We ran r²SCAN+rVV10 on α-LiUO2(AsO4) (P-1) and found that its net spin moment is 0.00 μB per atom.
We ran r²SCAN+rVV10 on W2MoSe6 (P63/mcm, hexagonal) and found that its net spin moment is 0.00 μB per atom.